Relaxed structures from a DFT study of these cases:
- bis(ethylbenzene)molybdenum adsorbed on bare Co(0001)
- the reaction Mo(PhEt)2 → Mo(PhEt)* + PhEt* (Mo(PhEt)2 = bis(ethylbenzene)molybdenum) on bare Co(0001)
- the reaction Mo(PhEt)2 → C16H19Mo* + H* (by C-H scission; Mo(PhEt)2 = bis(ethylbenzene)molybdenum) on bare Co(0001)

They can include metastable forms and reference structures, such as a clean host or a free molecule. Learned potentials proposed many of the starting structures, and made any amorphous part.

A slab (C16Co112H20Mo, net moment 200.8 μB), relaxed in r2SCAN+rVV10 with the first 56 atoms held:
149
Lattice="13.0347 0 0 -6.5174 11.2884 0 0 0 27.5" pbc="T T F"
Co 3.724 0.538 6
Co 10.242 0.538 6
Co -0.466 1.344 6
Co 6.052 1.344 6
Co 1.862 2.15 6
Co 8.38 2.15 6
Co 4.19 2.956 6
Co 10.707 2.956 6
Co 0 3.763 6
Co 6.517 3.763 6
Co 2.328 4.569 6
Co 8.845 4.569 6
Co -1.862 5.375 6
Co 4.655 5.375 6
Co 0.466 6.182 6
Co 6.983 6.182 6
Co -3.724 6.988 6
Co 2.793 6.988 6
Co -1.397 7.794 6
Co 5.121 7.794 6
Co 0.931 8.601 6
Co 7.448 8.601 6
Co -3.259 9.407 6
Co 3.259 9.407 6
Co -0.931 10.213 6
Co 5.586 10.213 6
Co -5.121 11.02 6
Co 1.397 11.02 6
Co 5.121 0.269 8.001
Co 11.638 0.269 8.001
Co 0.931 1.075 8.001
Co 7.448 1.075 8.001
Co 3.259 1.881 8.001
Co 9.776 1.881 8.001
Co -0.931 2.688 8.001
Co 5.586 2.688 8.001
Co 1.397 3.494 8.001
Co 7.914 3.494 8.001
Co 3.724 4.3 8.001
Co 10.242 4.3 8.001
Co -0.466 5.107 8.001
Co 6.052 5.107 8.001
Co 1.862 5.913 8.001
Co 8.38 5.913 8.001
Co -2.328 6.719 8.001
Co 4.19 6.719 8.001
Co 0 7.526 8.001
Co 6.517 7.526 8.001
Co -4.19 8.332 8.001
Co 2.328 8.332 8.001
Co -1.862 9.138 8.001
Co 4.655 9.138 8.001
Co 0.466 9.945 8.001
Co 6.983 9.945 8.001
Co -3.724 10.751 8.001
Co 2.793 10.751 8.001
Co 3.721 0.536 10.066
Co 10.238 0.535 10.065
Co -0.468 1.34 10.062
Co 6.048 1.342 10.067
Co 1.859 2.148 10.065
Co 8.375 2.146 10.062
Co 4.186 2.954 10.066
Co 10.703 2.953 10.06
Co -0.002 3.762 10.059
Co 6.512 3.761 10.063
Co 2.325 4.568 10.063
Co 8.841 4.567 10.058
Co -1.866 5.375 10.06
Co 4.651 5.374 10.066
Co 0.463 6.182 10.063
Co 6.977 6.181 10.062
Co -3.728 6.988 10.062
Co 2.79 6.988 10.066
Co -1.399 7.794 10.064
Co 5.117 7.794 10.066
Co 0.927 8.6 10.067
Co 7.445 8.6 10.066
Co -3.262 9.406 10.065
Co 3.255 9.406 10.067
Co -0.934 10.212 10.066
Co 5.582 10.211 10.066
Co -5.124 11.018 10.065
Co 1.393 11.017 10.067
Co 5.119 0.268 11.994
Co 11.634 0.269 11.992
Co 0.928 1.073 11.992
Co 7.446 1.074 11.995
Co 3.256 1.88 11.993
Co 9.772 1.88 11.989
Co -0.932 2.685 11.977
Co 5.584 2.687 11.993
Co 1.393 3.494 11.985
Co 7.909 3.49 11.98
Co 3.721 4.299 11.99
Co 10.237 4.297 11.981
Co -0.469 5.109 11.983
Co 6.049 5.105 11.992
Co 1.859 5.913 11.989
Co 8.374 5.911 11.979
Co -2.328 6.718 11.987
Co 4.187 6.718 11.993
Co -0.004 7.525 11.994
Co 6.513 7.524 11.991
Co -4.192 8.33 11.991
Co 2.324 8.332 11.994
Co -1.864 9.137 11.991
Co 4.652 9.138 11.994
Co 0.463 9.944 11.995
Co 6.979 9.944 11.992
Co -3.726 10.75 11.991
Co 2.79 10.751 11.995
H -1.125 3.401 14.309
H 9.076 5.305 14.297
H 1.735 4.016 14.945
H -0.227 5.589 14.91
H -4.543 8.152 14.896
H 10.629 1.392 15.007
H 7.737 3.325 14.951
H -2.314 7.007 14.96
H 2.214 5.679 15.275
H -3.25 9.274 15.314
C -1.22 3.166 15.371
C 8.878 5.12 15.354
C 8.12 3.985 15.724
C 1.643 4.833 15.666
C -3.801 8.398 15.662
C 11.079 2.026 15.767
C 0.176 5.219 15.86
C -2.852 7.221 15.891
C -0.642 4.05 16.321
C 9.435 5.996 16.324
H 2.097 4.509 16.605
H 0.093 6.037 16.583
H -2.101 7.481 16.644
H -4.337 8.662 16.577
Mo 10.15 3.859 16.748
C 10.902 1.749 17.145
C 7.907 3.701 17.096
H 7.354 2.819 17.389
H 10.316 0.896 17.459
C -0.82 3.756 17.701
C 9.208 5.702 17.697
C 11.477 2.615 18.113
C 8.45 4.565 18.083
H -0.411 4.43 18.445
H -3.39 6.34 18.456
H 8.311 4.342 19.133
H 11.327 2.423 19.168

A slab (C16Co112H20Mo, net moment 200.3 μB), relaxed in r2SCAN+rVV10 with the first 56 atoms held:
149
Lattice="13.0347 0 0 -6.5174 11.2884 0 0 0 27.5" pbc="T T F"
Co 3.724 0.538 6
Co 10.242 0.538 6
Co -0.466 1.344 6
Co 6.052 1.344 6
Co 1.862 2.15 6
Co 8.38 2.15 6
Co 4.19 2.956 6
Co 10.707 2.956 6
Co 0 3.763 6
Co 6.517 3.763 6
Co 2.328 4.569 6
Co 8.845 4.569 6
Co -1.862 5.375 6
Co 4.655 5.375 6
Co 0.466 6.182 6
Co 6.983 6.182 6
Co -3.724 6.988 6
Co 2.793 6.988 6
Co -1.397 7.794 6
Co 5.121 7.794 6
Co 0.931 8.601 6
Co 7.448 8.601 6
Co -3.259 9.407 6
Co 3.259 9.407 6
Co -0.931 10.213 6
Co 5.586 10.213 6
Co -5.121 11.02 6
Co 1.397 11.02 6
Co 5.121 0.269 8.001
Co 11.638 0.269 8.001
Co 0.931 1.075 8.001
Co 7.448 1.075 8.001
Co 3.259 1.881 8.001
Co 9.776 1.881 8.001
Co -0.931 2.688 8.001
Co 5.586 2.688 8.001
Co 1.397 3.494 8.001
Co 7.914 3.494 8.001
Co 3.724 4.3 8.001
Co 10.242 4.3 8.001
Co -0.466 5.107 8.001
Co 6.052 5.107 8.001
Co 1.862 5.913 8.001
Co 8.38 5.913 8.001
Co -2.328 6.719 8.001
Co 4.19 6.719 8.001
Co 0 7.526 8.001
Co 6.517 7.526 8.001
Co -4.19 8.332 8.001
Co 2.328 8.332 8.001
Co -1.862 9.138 8.001
Co 4.655 9.138 8.001
Co 0.466 9.945 8.001
Co 6.983 9.945 8.001
Co -3.724 10.751 8.001
Co 2.793 10.751 8.001
Co 10.234 0.543 10.049
Co 1.862 2.156 10.048
Co 7.45 8.598 10.043
Co 5.582 10.211 10.044
Co -5.123 11.02 10.043
Co 3.726 0.542 10.052
Co 6.051 1.342 10.059
Co -0.473 1.365 10.059
Co 8.378 2.151 10.059
Co 4.193 2.958 10.057
Co 10.711 2.972 10.082
Co -0.011 3.776 10.082
Co 6.517 3.76 10.059
Co 2.33 4.571 10.05
Co 8.845 4.576 10.079
Co -1.875 5.387 10.136
Co 4.658 5.377 10.057
Co 0.455 6.174 10.063
Co 6.998 6.177 10.066
Co -3.713 6.981 10.108
Co 2.792 6.987 10.055
Co -1.412 7.779 10.108
Co 5.116 7.793 10.051
Co 0.925 8.595 10.053
Co -3.253 9.406 10.068
Co 3.257 9.407 10.056
Co -0.937 10.201 10.063
Co 1.393 11.018 10.053
Co 11.638 0.251 11.942
Co 0.937 1.067 11.95
Co 5.122 0.271 11.979
Co 7.436 1.064 11.983
Co 3.264 1.884 11.975
Co 9.758 1.876 11.975
Co -0.924 2.7 12.029
Co 5.583 2.687 11.989
Co 1.42 3.497 11.965
Co 7.9 3.481 11.986
Co 3.736 4.299 11.98
Co 6.048 5.103 11.978
Co 1.867 5.903 11.966
Co 8.382 5.876 12.043
Co 4.186 6.713 11.986
Co 0.047 7.507 11.977
Co 6.484 7.516 11.954
Co 2.339 8.328 11.973
Co -4.241 8.36 11.985
Co 4.652 9.137 11.984
Co -1.833 9.151 12.038
Co 0.488 9.953 11.97
Co 6.972 9.955 11.965
Co 2.8 10.746 11.975
Co -3.724 10.773 11.96
Co 10.225 4.283 12.087
Co -0.486 5.103 12.068
Co -2.323 6.765 12.221
H -0.546 2.014 13.755
C -3.547 7.559 13.753
H -4.269 8.452 13.754
C -2.161 7.936 13.913
H -1.974 9.046 13.918
H 10.037 1.644 14.062
H 1.415 3.807 14.186
H 0.635 7.382 14.174
H 7.981 6.099 14.389
C -1.104 2.625 14.499
C 9.013 6.418 14.534
Mo -2.157 4.736 14.648
C 10.555 2.379 14.686
H -0.035 9.696 14.827
C -1.379 7.199 14.905
H 1.56 1.464 15.064
C 0.07 7.536 15.11
C 1.147 3.587 15.233
C -0.341 3.479 15.35
H 2.947 2.431 15.553
C 0.289 8.973 15.583
C 1.868 2.316 15.676
C 9.854 3.026 15.724
H 1.493 4.451 15.808
C -3.432 6.186 15.796
H 0.502 6.829 15.825
H 1.35 9.153 15.761
H 8.795 2.858 15.865
C -2.084 6.601 15.967
C -1.027 3.943 16.5
H -0.26 9.175 16.506
H 9.027 5.784 16.618
H 1.655 2.082 16.722
C 10.636 3.71 16.694
H -1.59 6.458 16.92
H -0.478 4.532 17.225
H 10.147 4.16 17.548

A slab (C16Co112H20Mo, net moment 200.8 μB), relaxed in r2SCAN+rVV10 with the first 56 atoms held:
149
Lattice="13.0347 0 0 -6.5174 11.2884 0 0 0 27.5" pbc="T T F"
Co 3.724 0.538 6
Co 10.242 0.538 6
Co -0.466 1.344 6
Co 6.052 1.344 6
Co 1.862 2.15 6
Co 8.38 2.15 6
Co 4.19 2.956 6
Co 10.707 2.956 6
Co 0 3.763 6
Co 6.517 3.763 6
Co 2.328 4.569 6
Co 8.845 4.569 6
Co -1.862 5.375 6
Co 4.655 5.375 6
Co 0.466 6.182 6
Co 6.983 6.182 6
Co -3.724 6.988 6
Co 2.793 6.988 6
Co -1.397 7.794 6
Co 5.121 7.794 6
Co 0.931 8.601 6
Co 7.448 8.601 6
Co -3.259 9.407 6
Co 3.259 9.407 6
Co -0.931 10.213 6
Co 5.586 10.213 6
Co -5.121 11.02 6
Co 1.397 11.02 6
Co 5.121 0.269 8.001
Co 11.638 0.269 8.001
Co 0.931 1.075 8.001
Co 7.448 1.075 8.001
Co 3.259 1.881 8.001
Co 9.776 1.881 8.001
Co -0.931 2.688 8.001
Co 5.586 2.688 8.001
Co 1.397 3.494 8.001
Co 7.914 3.494 8.001
Co 3.724 4.3 8.001
Co 10.242 4.3 8.001
Co -0.466 5.107 8.001
Co 6.052 5.107 8.001
Co 1.862 5.913 8.001
Co 8.38 5.913 8.001
Co -2.328 6.719 8.001
Co 4.19 6.719 8.001
Co 0 7.526 8.001
Co 6.517 7.526 8.001
Co -4.19 8.332 8.001
Co 2.328 8.332 8.001
Co -1.862 9.138 8.001
Co 4.655 9.138 8.001
Co 0.466 9.945 8.001
Co 6.983 9.945 8.001
Co -3.724 10.751 8.001
Co 2.793 10.751 8.001
Co 3.721 0.534 10.059
Co 10.238 0.535 10.067
Co -0.47 1.342 10.066
Co 6.049 1.341 10.061
Co 1.856 2.149 10.061
Co 8.377 2.147 10.063
Co 4.186 2.956 10.056
Co 10.704 2.954 10.066
Co -0.005 3.762 10.066
Co 6.515 3.761 10.059
Co 2.322 4.568 10.063
Co 8.842 4.567 10.063
Co -1.866 5.373 10.067
Co 4.65 5.375 10.06
Co 0.461 6.18 10.067
Co 6.98 6.182 10.063
Co -3.728 6.986 10.065
Co 2.788 6.987 10.066
Co -1.4 7.792 10.067
Co 5.117 7.794 10.066
Co 0.927 8.599 10.066
Co 7.444 8.599 10.066
Co -3.262 9.404 10.064
Co 3.254 9.405 10.067
Co -0.934 10.21 10.064
Co 5.582 10.211 10.066
Co -5.126 11.018 10.064
Co 1.393 11.017 10.066
Co 5.121 0.268 11.984
Co 11.634 0.268 11.994
Co 0.927 1.076 11.991
Co 7.445 1.074 11.992
Co 3.257 1.882 11.975
Co 9.772 1.879 11.992
Co -0.935 2.687 11.995
Co 5.583 2.685 11.98
Co 1.392 3.493 11.991
Co 7.911 3.492 11.984
Co 3.716 4.298 11.98
Co 10.238 4.298 11.991
Co -0.469 5.105 11.996
Co 6.049 5.107 11.98
Co 1.858 5.91 11.995
Co 8.376 5.912 11.989
Co -2.332 6.716 11.993
Co 4.185 6.716 11.99
Co -0.003 7.523 11.994
Co 6.513 7.524 11.993
Co -4.193 8.331 11.991
Co 2.323 8.329 11.995
Co -1.865 9.137 11.993
Co 4.651 9.136 11.993
Co 0.463 9.943 11.992
Co 6.98 9.945 11.992
Co 2.789 10.749 11.995
Co -3.727 10.751 11.984
H 3.506 1.286 14.32
H 5.585 4.109 14.297
H 5.674 0.312 14.897
H 7.209 2.393 14.95
H 1.572 2.671 15.035
H 8.486 4.553 14.959
H 3.655 5.515 14.951
H -2.488 9.708 14.97
H -0.85 9.16 15.32
C 3.302 1.419 15.384
H 9.519 3.186 15.364
C 5.4 4.301 15.356
C 8.672 3.781 15.711
C 4.294 5.101 15.726
C -1.671 9.776 15.693
C 2.199 2.205 15.789
C 7.437 2.897 15.897
C -1.216 11.227 15.858
C 4.177 0.815 16.326
C 6.247 3.701 16.326
H 7.64 2.116 16.636
H 8.948 4.276 16.644
H -2.02 9.358 16.64
H -0.384 11.285 16.567
Mo 4.083 3.071 16.74
C 4.011 5.316 17.097
C 1.951 2.406 17.17
H 3.15 5.902 17.39
H 1.127 3.03 17.49
C 3.912 1.02 17.708
C 5.956 3.933 17.699
C 2.808 1.806 18.13
C 4.849 4.734 18.085
H 4.581 0.591 18.446
H 6.572 3.465 18.459
H 4.627 4.875 19.135
H 2.638 1.973 19.186

A slab (C16Co112H20Mo, net moment 199.9 μB), relaxed in r2SCAN+rVV10 with the first 56 atoms held:
149
Lattice="13.0347 0 0 -6.5174 11.2884 0 0 0 27.5" pbc="T T F"
Co 3.724 0.538 6
Co 10.242 0.538 6
Co -0.466 1.344 6
Co 6.052 1.344 6
Co 1.862 2.15 6
Co 8.38 2.15 6
Co 4.19 2.956 6
Co 10.707 2.956 6
Co 0 3.763 6
Co 6.517 3.763 6
Co 2.328 4.569 6
Co 8.845 4.569 6
Co -1.862 5.375 6
Co 4.655 5.375 6
Co 0.466 6.182 6
Co 6.983 6.182 6
Co -3.724 6.988 6
Co 2.793 6.988 6
Co -1.397 7.794 6
Co 5.121 7.794 6
Co 0.931 8.601 6
Co 7.448 8.601 6
Co -3.259 9.407 6
Co 3.259 9.407 6
Co -0.931 10.213 6
Co 5.586 10.213 6
Co -5.121 11.02 6
Co 1.397 11.02 6
Co 5.121 0.269 8.001
Co 11.638 0.269 8.001
Co 0.931 1.075 8.001
Co 7.448 1.075 8.001
Co 3.259 1.881 8.001
Co 9.776 1.881 8.001
Co -0.931 2.688 8.001
Co 5.586 2.688 8.001
Co 1.397 3.494 8.001
Co 7.914 3.494 8.001
Co 3.724 4.3 8.001
Co 10.242 4.3 8.001
Co -0.466 5.107 8.001
Co 6.052 5.107 8.001
Co 1.862 5.913 8.001
Co 8.38 5.913 8.001
Co -2.328 6.719 8.001
Co 4.19 6.719 8.001
Co 0 7.526 8.001
Co 6.517 7.526 8.001
Co -4.19 8.332 8.001
Co 2.328 8.332 8.001
Co -1.862 9.138 8.001
Co 4.655 9.138 8.001
Co 0.466 9.945 8.001
Co 6.983 9.945 8.001
Co -3.724 10.751 8.001
Co 2.793 10.751 8.001
Co 3.726 0.542 10.049
Co 0.004 3.763 10.046
Co 8.843 4.575 10.047
Co 4.653 5.371 10.048
Co 2.789 6.98 10.047
Co 0.931 8.599 10.048
Co 10.256 0.531 10.109
Co -0.479 1.326 10.077
Co 6.056 1.345 10.05
Co 1.858 2.143 10.055
Co 8.394 2.15 10.063
Co 4.191 2.955 10.062
Co 10.698 2.955 10.056
Co 6.52 3.76 10.052
Co 2.328 4.563 10.062
Co -1.862 5.379 10.054
Co 0.466 6.18 10.06
Co 6.974 6.198 10.052
Co -3.727 7.004 10.063
Co -1.391 7.794 10.056
Co 5.114 7.808 10.069
Co 7.439 8.612 10.107
Co -3.261 9.398 10.055
Co 3.274 9.403 10.071
Co -0.93 10.216 10.052
Co -5.134 11.004 10.075
Co 1.415 11.016 10.055
Co 5.581 10.207 10.176
Co -0.907 2.728 11.939
Co 8.384 5.894 11.946
Co -3.689 10.78 11.942
Co 5.13 0.271 11.982
Co 0.944 1.082 11.966
Co 7.43 1.077 11.951
Co 3.265 1.891 11.986
Co 9.784 1.914 12.04
Co 5.587 2.688 11.986
Co 1.406 3.496 11.985
Co 7.913 3.492 11.975
Co 3.724 4.294 11.987
Co 10.246 4.322 11.97
Co -0.465 5.116 11.983
Co 6.04 5.087 11.958
Co 1.851 5.899 11.99
Co -2.327 6.727 11.978
Co 4.155 6.698 11.961
Co -0.004 7.522 11.984
Co 6.46 7.502 12.015
Co -4.16 8.349 12.044
Co 2.313 8.294 11.961
Co -1.845 9.141 11.974
Co 0.456 9.933 11.962
Co 2.783 10.693 12.02
Co 11.667 0.318 12.169
Co 4.651 9.132 12.151
Co 7.028 9.973 12.155
H 6.629 6.901 13.599
H 2.216 10.714 13.636
H -4.209 8.186 13.724
C 10.41 0.912 13.769
H 9.653 1.814 13.753
C 7.807 8.801 13.791
C 6.65 7.946 14.088
C 3.253 10.915 14.093
H -0.811 1.994 14.424
H -4.393 10.699 14.546
C 11.565 1.156 14.633
Mo 5.542 10.071 14.595
H 4.333 6.643 14.734
C -5.124 9.918 14.727
H 2.303 8.469 14.831
H 6.322 5.145 15.015
H 0.568 10.257 15.149
C 5.95 7.898 15.316
C 3.339 10.256 15.342
C 4.998 6.774 15.598
C 2.373 9.161 15.68
C 11.62 0.581 15.917
C 5.727 5.459 15.878
C 0.982 9.711 16.002
C 7.319 9.827 15.999
H 5.01 4.662 16.08
H 0.292 8.897 16.23
C 6.354 8.835 16.302
C 4.241 10.807 16.288
H 4.365 7.04 16.448
H 2.756 8.586 16.528
H 12.357 0.942 16.623
H 6.398 5.551 16.735
H -5.481 10.582 16.741
H 1.015 10.392 16.855
H 5.915 8.792 17.29
H 4.278 10.403 17.291

A slab (C16Co112H20Mo, net moment 200.4 μB), relaxed in r2SCAN+rVV10 with the first 56 atoms held:
149
Lattice="13.0347 0 0 -6.5174 11.2884 0 0 0 27.5" pbc="T T F"
Co 3.724 0.537 6
Co 10.242 0.537 6
Co -0.466 1.344 6
Co 6.052 1.344 6
Co 1.862 2.15 6
Co 8.38 2.15 6
Co 4.19 2.957 6
Co 10.707 2.957 6
Co 0 3.763 6
Co 6.517 3.763 6
Co 2.328 4.569 6
Co 8.845 4.569 6
Co -1.862 5.375 6
Co 4.655 5.375 6
Co 0.465 6.182 6
Co 6.983 6.182 6
Co -3.724 6.988 6
Co 2.793 6.988 6
Co -1.397 7.794 6
Co 5.121 7.794 6
Co 0.931 8.601 6
Co 7.448 8.601 6
Co -3.259 9.407 6
Co 3.259 9.407 6
Co -0.931 10.213 6
Co 5.586 10.213 6
Co -5.121 11.02 6
Co 1.397 11.02 6
Co 5.121 0.269 8.001
Co 11.638 0.269 8.001
Co 0.931 1.075 8.001
Co 7.448 1.075 8.001
Co 3.259 1.881 8.001
Co 9.776 1.881 8.001
Co -0.931 2.688 8.001
Co 5.586 2.688 8.001
Co 1.397 3.494 8.001
Co 7.914 3.494 8.001
Co 3.724 4.3 8.001
Co 10.242 4.3 8.001
Co -0.465 5.107 8.001
Co 6.052 5.107 8.001
Co 1.862 5.913 8.001
Co 8.38 5.913 8.001
Co -2.328 6.719 8.001
Co 4.19 6.719 8.001
Co 0 7.526 8.001
Co 6.517 7.526 8.001
Co -4.19 8.332 8.001
Co 2.328 8.332 8.001
Co -1.862 9.138 8.001
Co 4.655 9.138 8.001
Co 0.466 9.945 8.001
Co 6.983 9.945 8.001
Co -3.724 10.751 8.001
Co 2.793 10.751 8.001
Co 10.264 0.511 10.015
Co 6.508 3.763 10.048
Co -1.857 5.397 10.037
Co 5.115 7.783 10.044
Co 3.716 0.524 10.088
Co 6.061 1.343 10.056
Co -0.462 1.351 10.093
Co 1.847 2.135 10.082
Co 8.376 2.163 10.06
Co 4.181 2.946 10.058
Co 10.703 2.97 10.053
Co -0.01 3.768 10.062
Co 2.322 4.567 10.055
Co 8.839 4.563 10.065
Co 4.65 5.369 10.061
Co 0.468 6.186 10.061
Co 6.986 6.172 10.053
Co -3.732 6.994 10.069
Co 2.788 6.983 10.064
Co -1.396 7.801 10.053
Co 0.935 8.605 10.059
Co 7.445 8.608 10.073
Co -3.268 9.42 10.085
Co 3.257 9.398 10.056
Co -0.921 10.215 10.05
Co 5.606 10.208 10.079
Co 1.407 11.031 10.071
Co -5.119 11.025 10.157
Co 9.805 1.808 11.937
Co 6.491 7.469 11.948
Co 5.172 0.276 11.964
Co 11.64 0.276 12
Co 7.479 1.089 12.037
Co 3.265 1.895 11.984
Co -0.981 2.746 12.026
Co 5.596 2.689 11.967
Co 1.377 3.52 11.97
Co 7.88 3.495 12.036
Co 3.717 4.303 11.978
Co 10.265 4.367 11.998
Co -0.471 5.124 11.984
Co 6.041 5.096 11.986
Co 1.857 5.915 11.992
Co 8.38 5.894 12.015
Co -2.333 6.745 11.981
Co 4.179 6.708 11.986
Co 0.008 7.531 11.983
Co -4.206 8.328 12.001
Co 2.321 8.326 11.992
Co -1.83 9.14 11.964
Co 4.633 9.105 11.961
Co 0.484 9.949 11.985
Co 2.799 10.743 11.986
Co 0.898 1.128 12.114
Co 6.95 9.882 12.086
Co -3.663 10.748 12.129
Mo 9.502 3.055 13.893
C -0.002 0.137 14.021
C -4.947 9.54 14.025
C 6.74 10.007 14.095
H 12.025 0.505 14.234
C 1.087 1.053 14.179
H 3.613 2.348 14.227
C -3.851 10.458 14.232
C 2.426 0.553 14.341
H -4.755 8.489 14.256
H 5.943 9.353 14.432
H 5.296 0.451 14.484
H 0.876 2.058 14.532
H -2.665 6.88 14.517
H -2.904 10.051 14.565
C 3.441 1.505 14.923
H -0.858 5.162 14.979
C 4.774 0.911 15.333
H 6.969 3.741 15.444
H 8.629 5.585 15.428
H -1.312 7.514 15.448
C -2.145 6.81 15.481
C 8.018 3.517 15.572
C 8.973 4.57 15.579
H 7.743 1.362 15.711
H 5.422 1.699 15.719
C 8.456 2.175 15.741
C 10.36 4.312 15.675
C -1.633 5.4 15.718
H 2.964 1.974 15.794
H -1.195 2.729 15.827
C 10.78 2.948 15.778
H 10.168 0.87 15.948
C 9.833 1.896 15.872
H 4.659 0.154 16.112
H -2.835 7.131 16.266
H -1.144 5.352 16.699

A slab (C16Co112H20Mo, net moment 199 μB), relaxed in r2SCAN+rVV10 with the first 56 atoms held:
149
Lattice="13.0347 0 0 -6.5174 11.2884 0 0 0 27.5" pbc="T T F"
Co 3.724 0.538 6
Co 10.242 0.538 6
Co -0.466 1.344 6
Co 6.052 1.344 6
Co 1.862 2.15 6
Co 8.38 2.15 6
Co 4.19 2.956 6
Co 10.707 2.956 6
Co 0 3.763 6
Co 6.517 3.763 6
Co 2.328 4.569 6
Co 8.845 4.569 6
Co -1.862 5.375 6
Co 4.655 5.375 6
Co 0.466 6.182 6
Co 6.983 6.182 6
Co -3.724 6.988 6
Co 2.793 6.988 6
Co -1.397 7.794 6
Co 5.121 7.794 6
Co 0.931 8.601 6
Co 7.448 8.601 6
Co -3.259 9.407 6
Co 3.259 9.407 6
Co -0.931 10.213 6
Co 5.586 10.213 6
Co -5.121 11.02 6
Co 1.397 11.02 6
Co 5.121 0.269 8.001
Co 11.638 0.269 8.001
Co 0.931 1.075 8.001
Co 7.448 1.075 8.001
Co 3.259 1.881 8.001
Co 9.776 1.881 8.001
Co -0.931 2.688 8.001
Co 5.586 2.688 8.001
Co 1.397 3.494 8.001
Co 7.914 3.494 8.001
Co 3.724 4.3 8.001
Co 10.242 4.3 8.001
Co -0.466 5.107 8.001
Co 6.052 5.107 8.001
Co 1.862 5.913 8.001
Co 8.38 5.913 8.001
Co -2.328 6.719 8.001
Co 4.19 6.719 8.001
Co 0 7.526 8.001
Co 6.517 7.526 8.001
Co -4.19 8.332 8.001
Co 2.328 8.332 8.001
Co -1.862 9.138 8.001
Co 4.655 9.138 8.001
Co 0.466 9.945 8.001
Co 6.983 9.945 8.001
Co -3.724 10.751 8.001
Co 2.793 10.751 8.001
Co 10.716 2.904 9.981
Co 8.799 4.581 10.011
Co -1.842 5.429 10.002
Co 3.724 0.526 10.073
Co 10.254 0.529 10.083
Co -0.444 1.343 10.096
Co 6.064 1.346 10.051
Co 1.85 2.138 10.082
Co 8.394 2.163 10.087
Co 4.186 2.947 10.063
Co -0.014 3.774 10.06
Co 6.519 3.75 10.074
Co 2.328 4.566 10.054
Co 4.656 5.369 10.062
Co 0.472 6.183 10.071
Co 6.979 6.181 10.05
Co -3.726 6.992 10.082
Co 2.789 6.985 10.067
Co -1.401 7.799 10.073
Co 5.11 7.789 10.054
Co 0.932 8.598 10.063
Co 7.441 8.609 10.07
Co -3.266 9.422 10.078
Co 3.255 9.409 10.062
Co -0.922 10.209 10.056
Co 5.6 10.212 10.079
Co 1.402 11.025 10.066
Co -5.122 11.023 10.164
Co 10.264 4.29 11.74
Co 5.177 0.27 11.958
Co 11.655 0.277 12.007
Co 7.473 1.092 11.995
Co 3.267 1.864 11.987
Co 9.778 1.914 12.039
Co -0.972 2.749 11.993
Co 5.596 2.686 11.988
Co 1.378 3.531 11.963
Co 3.724 4.293 11.981
Co -0.496 5.118 12.029
Co 6.052 5.088 11.982
Co 1.847 5.917 11.995
Co 8.38 5.909 12.041
Co 4.181 6.709 11.991
Co -0.008 7.526 11.992
Co 6.493 7.477 11.955
Co -4.2 8.331 11.989
Co 2.323 8.325 11.992
Co -1.844 9.123 11.98
Co 4.629 9.121 11.974
Co 0.477 9.941 11.989
Co 2.799 10.768 11.995
Co 0.896 1.141 12.145
Co 7.937 3.509 12.08
Co -2.357 6.694 12.075
Co 6.953 9.877 12.1
Co -3.665 10.759 12.109
Mo 9.872 4.623 13.894
C 0.085 0.416 14.094
C 2.548 0.486 14.083
C -5.137 9.591 14.088
C -3.907 10.35 14.12
C 6.641 10.258 14.118
C 1.284 1.191 14.176
H 12.193 0.894 14.412
H 3.434 1.04 14.391
H 7.936 8.551 14.399
H 2.083 3.156 14.508
H 5.766 9.724 14.475
H -3.01 9.873 14.501
H 0.333 3.056 14.593
C 1.255 2.531 14.869
H 7.632 6.275 15.109
H -0.712 6.976 15.172
C 8.493 5.667 15.35
H -3.121 7.318 15.286
H 7.364 3.806 15.387
H 0.01 5.399 15.383
C 8.335 4.263 15.521
C -3.248 6.257 15.457
C -2.095 5.457 15.709
C 9.473 3.457 15.792
C -0.734 6.082 15.805
H 9.365 2.383 15.858
C -2.272 4.051 15.885
H -1.402 3.427 16.044
C 1.345 2.384 16.39
H 2.278 1.9 16.683
H 0.521 1.779 16.774
H 1.307 3.363 16.874
C -0.367 6.44 17.245
H 0.627 6.888 17.288
H -1.08 7.152 17.665
H -0.369 5.553 17.882
